Calculations on LiPtBi in F-43m (type: PbFCl) with MS2 yield an E(PbFCl-type) − E(this structure) of -31 meV per atom.